First-principles data

near-interfacial V_O in an amorphous ZrO2/Al2O3 bilayer, both layers amorphous, at a depth of 5.7 Å in amorphous ZrO2 from interface 1, 3-fold coordinated by Zr by HSE06 (remark: one site in one model; the glass itself may hold the carrier; this method missed its lab check; includes rebonding) -> vertical defect level above the valence band edge of amorphous ZrO2, charge state 0 to +1 3.52 eV, energy gained by relaxing the defect in charge state +1 from the geometry of charge state 0 0.95 eV, ΔQ (+1/0) 5.5 amu^½ Å
the gas-phase dissociative electron attachment e⁻ + SiMe2(NHSiMe3) → SiMe2⁻ + NHSiMe3 by PBE0-D3(BJ)//ωB97X-D3(BJ) (remark: not checked against measurements) -> Eth (thermochemical, 0 K) 3.26 eV
the reaction CF3CHO* → CF3CO* + H* on Ir(211) by RPBE//rev-vdW-DF2 (remark: not checked against measurements) -> ΔE_rxn (species adsorbed separately) -0.64 eV
BuSH adsorbed on bare NiSi(010), in the setting Pnma, whose b is the shortest axis, intact molecule, surface coverage 0.89 nm^-2 by r2SCAN+rVV10 (remark: the thin slab distorts; the surface is metastable, as it has a lower form; at best metastable, as a reacted form is lower in r2SCAN+rVV10) -> net QTAIM charge of the adsorbate 0.06 e, work function change upon adsorption -0.85 eV
ruthenium monoaluminide (Pm-3m), unsupported (110) film with a thickness of 1.9 nm, made, 9 layers of atoms, upper face decorated with ordered oxygen adatoms (7.9 nm⁻²), J ∥ [001], T = 300 K by PBEsol on rescaled r2SCAN geometries (remark: not checked against measurements; functionals differ widely on its moments) -> ballistic Landauer conductance per width 28.8 G₀/nm, specific ballistic conductance Gb/A 1.18 ×10¹⁵ S/m², per-area ballistic conductance ratio (G/A)/(G/A)_bulk 0.919, conductivity ratio σ/σ_bulk assuming equal, constant relaxation times 0.685, ballistic conductance normalized to the clean-film value in the same crystallographic direction 0.959
wet-etch step in which acid hydrolysis with H3O⁺(aq) breaks the Si-O bond of Si(OH)3-OB(OH)2 (model cluster for borosilicate glass), 3 additional explicit H₂O, etchant at 1 mol L⁻¹, associative reaction path by LC-ωPBE-D3(BJ)/SMD//B3LYP-D4 (remark: this method missed its lab check; probably too high, as the hydronium must stay beside the bond) -> activation free energy at 25 °C (largest rise from the reactants or any earlier minimum) 85.7 kJ mol⁻¹, log10 of the Eyring rate constant per bond (s⁻¹) at 25 °C and 1 M etchant -2.2
low-density a-InGaZnO4 (ρ = 4.75 g/cm³), O atom (bonded to 2 In and 1 Zn; 2.83 Å from the defect) at interstitial H (charge -1; as H on metal; nearest metals Ga at 1.6 Å, In at 2.9 Å, Zn at 2.9 Å, In at 3.1 Å and Zn at 3.1 Å) by r²SCAN (remark: such values missed their lab check; a learned potential made the glass; the structure isn't a minimum in HSE06; usually not the lowest form at this charge; includes a lasting rearrangement of the glass) -> C_Q (e²qQ/h) of ¹⁷O 5.24 MHz, EFG asymmetry parameter η 0.35
K–Cu pair (neutral atoms, isolated), screened-to-unscreened ratio of the internuclear potential, for the lowest state found by scalar-relativistic r2SCAN (remark: not checked against measurements) -> interatomic screening function at 0.2 Å separation 0.260, interatomic screening function at 0.25 Å separation 0.200, interatomic screening function at 0.3 Å separation 0.154, interatomic screening function at 0.35 Å separation 0.121, interatomic screening function at 0.4 Å separation 0.0977, interatomic screening function at 0.45 Å separation 0.0804
the aqueous cleavage of the Si-H bond of Si(GeH3)(SiH3)2-H (a cluster model of SiGe) by HF2⁻, 3 further explicit waters, etchant at 1 mol/L, direct path with no adduct by B3LYP-D4/C-PCM (remark: this method missed its lab check) -> free energy difference at 25 °C between the two points that fix the ωB97M-V barrier (upper minus lower) 94.9 kJ mol⁻¹
gas-phase reaction Ru(C6H6) + Si(OH)4 → RuH(OSi(OH)3)(C6H6), second reactant: a molecular model of a silanol, in a model with no Si-H; surface modeled: silica by PBE0-D3(BJ)//ωB97X-D3(BJ) (ωB97X-V for some structures) (remark: not checked against measurements; another of the model's groups binds in the highest saddle, which may lie too low) -> enthalpy of activation at 298 K (singlet pathway, from separated reactants) -19.3 kJ mol⁻¹
amorphous Ga-Zn oxide (Ga:Zn = 1:1), O atom (bonded to 1 Ga and 2 Zn; 3.23 Å from the defect) at interstitial H (charge +1; as a hydroxyl; nearest metals Ga at 2.3 Å, Zn at 2.3 Å, Ga at 2.4 Å, Ga at 2.6 Å and Zn at 2.8 Å) by r²SCAN (remark: not checked against measurements; a learned potential made the glass; without the cell's charged background, about 0.2 eV higher per unit of positive charge; with the core hole its sign may differ) -> ΔEB(O 1s, initial state) with respect to the pristine-film O average -0.47 eV, initial-state ΔBE(O 1s) vs. the same atom without the defect 0.26 eV
adsorbed CH3CH2CH2C on Sc–Si-terminated ScSi(010) (lattice constants ordered c < a < b) by optB88-vdW//rev-vdW-DF2 (remark: the same calculation in rev-vdW-DF2 missed its lab check; the program warned about an electronic state) -> ΔE_form (ref. CH4(g) and H2(g)) 2.98 eV
Si(110) covered with adsorbed hydrogen, reaction Ga(CH3)3(g) + H* → Ga(CH3)2* + CH4(g) (exchange with a surface group; the two bonds swap partners) at a surface Si atom, A_cell = 1.25 nm² by r2SCAN+rVV10 -> vibrational zero-point contribution to the energy barrier from the adsorbed state -0.01 eV, ΔZPE‡ relative to the separated reactants 0.03 eV, ZPE contribution to the adsorption energy of the intact reactant 0.04 eV, zero-point energy correction to the reaction energy (separated reactants to separated products) 0.09 eV
clean tungsten (110) surface, reaction Mo(PhEt)2 → C16H19Mo* + H* (by C-H scission; Mo(PhEt)2 = bis(ethylbenzene)molybdenum) at a full inhibitor layer of aniline (bound by aniline → C6H6N* + ½ H2; 2.0 per nm²), less one molecule per cell,, in-plane cell area 1.48 nm² by rev-vdW-DF2//r2SCAN+rVV10 (remark: not checked against measurements) -> reaction barrier from the adsorbed state 0.36 eV
Ce-doped anatase TiO2 (4 Ce replacing Ti per 8 f.u.), single quasirandom supercell with P21 symmetry at zero stress by r2SCAN+rVV10 (remark: not checked against measurements; the anatase cell is probably only metastable; the anatase cell is partly reconstructed) -> O-projected weight of the valence band edge 0.86, Ce-projected weight of the valence band edge 0.12, Ce contribution to the conduction band minimum 0.98
tetragonal (P42/nmc) Hf0.5Zr0.5O2 with Y on 6.25% of the cation sites and compensating vacancies on 1.56% of the O sites, clamped to the polar phase's (111) plane at -2% biaxial strain, in its own lowest orientation, one quasi-random Hf15Zr15Y2O63 cell by r2SCAN+rVV10 (remark: the tetragonal cell is distorted, and is tetragonal only on average) -> effective coordination number of Y 7.6, d_mean(Y), bond length 2.310 Å, effective coordination number of Hf 6.6, d_mean(Hf), bond length 2.126 Å, effective coordination number of Zr 6.7, d_mean(Zr), bond length 2.153 Å
C–As pair (neutral atoms, isolated), screened-to-unscreened ratio of the internuclear potential, for the lowest state found by scalar-relativistic r2SCAN (remark: not checked against measurements) -> interatomic screening function at 1.5 Å separation -0.00197
Cl loss from cyclic CH(SiCl)CHCHCHCH* to cyclic CH(Si)CHCHCHCH* and adsorbed Cl on Si-terminated Mo3Si(110) by RPBE//rev-vdW-DF2 (remark: not checked against measurements) -> ΔE_rxn (species adsorbed separately) -0.04 eV
high-temperature V3O5 (C2/c) by optB88-vdW//rev-vdW-DF2 (remark: not checked against measurements; open d shells are described poorly without a U) -> harmonic ΔG of formation from V(s) + O2(g) at 200 °C and 1 bar O2 -2.287 eV per atom, harmonic ΔG of formation from V(s) + O2(g) at 300 °C and 1 bar O2 -2.228 eV per atom, harmonic ΔG of formation from V(s) + O2(g) at 400 °C and 1 bar O2 -2.170 eV per atom
bare Mo(110) versus amorphous HfO2 with 6.7 OH per nm², initial uptake of MoO2Cl2 after the inhibitor acetylacetone (enol) (100 Pa; a layer with a one-molecule gap in each cell wherever it stays), precursor at 10 Pa by transition-state theory on r2SCAN+rVV10 (no better than guessing on published processes) (remark: this method missed its lab check on sticking probabilities; first steps on ideal surfaces, not a film's selectivity; one patch of a glass that a learned potential made; this approach missed its lab check on selectivity; uptake on HfO2 is rough; uptake on Mo(110) may be too high) -> base-10 logarithm of the uptake rate on Mo(110) relative to HfO2 at 250 °C 0.0, base-10 logarithm of the uptake rate on Mo(110) relative to HfO2 at 400 °C 0.1
AlCpI2 adsorbed on Al-terminated Al3Ti(110) by r2SCAN+rVV10//rev-vdW-DF2 (remark: the same calculation in rev-vdW-DF2 missed its lab check on binding energies; some starts fell apart, so it may be short-lived) -> ΔG_ads (harmonic approximation, 200 °C, 10 Pa) -0.97 eV, ΔG_ads (harmonic approximation, 300 °C, 10 Pa) -0.69 eV, ΔG_ads (harmonic approximation, 400 °C, 10 Pa) -0.42 eV
TlHg (Pm-3m), relaxed using the r2SCAN functional by LAK -> ballistic conductance per unit area across the (001) plane 0.802 ×10¹⁵ S/m², ballistic conductance per unit area across the (110) plane 0.836 ×10¹⁵ S/m², ballistic conductance per unit area across the (111) plane 0.837 ×10¹⁵ S/m²
O-terminated TiN(111) with 1 ML O on the sites of the next N layer and H on 1/3 of the O atoms, reaction O-H* + MoF6 → O-MoF5* + HF, in-plane cell area 0.93 nm² by rev-vdW-DF2//r2SCAN+rVV10 (remark: not checked against measurements) -> final-state energy with products adsorbed, relative to reactants at infinite separation -0.74 eV, reaction energy between isolated reactants and isolated products -0.74 eV, desorption energy E_des of the gas-phase product 0.00 eV
Sc–Ir pair (neutral atoms, isolated), lowest electronic state found, positive when Ir carries the partial positive charge by scalar-relativistic r2SCAN -> dipole at 0.3 Å internuclear separation -0.27 D, dipole at 0.35 Å internuclear separation 2.61 D, dipole at 0.4 Å internuclear separation 1.37 D, dipole at 0.45 Å internuclear separation -1.49 D, dipole at 0.5 Å internuclear separation -1.77 D, dipole at 0.6 Å internuclear separation -1.10 D